DFT results

We ran r²SCAN+U on LiSr7Ta4V4O24 (space group P1) and found that its ΔH_f is -3.17 eV atom⁻¹. When LiHgSi₃B₃O₁₂ (space group P1̄) is calculated with DFT (r2SCAN), the ΔH_f is -2.52 eV atom⁻¹.